Task: estimate the r2SCAN ΔSCF on r2SCAN+rVV10 geometries result for a surface Mo atom (bonded to 2 O and 10 Mo, and to Cl of the adsorbate; 1.1 Å below the adsorbate-free surface's top heavy atom) beside reacted MoOCl4 (split into Cl3MoO (on Mo and O) and Cl (on Mo)) on Mo(110)-(2×1)-O (θ = 1/2, 3-fold hollow sites) (surface coverage 0.89 nm⁻²) (remark: its lab check passed, but had no case like this; other products may be lower).
Answer: Mo 3d5/2 binding energy (referenced to the Fermi level, calibrated to one measured line) 228.34 eV, XPS chemical shift of Mo 3d5/2 from the substrate component 0.44 eV, initial-state part of BE(Mo 3d5/2) − BE(substrate Mo 3d5/2) 0.55 eV and final-state contribution to the Mo 3d5/2 core-level shift relative to the substrate peak -0.11 eV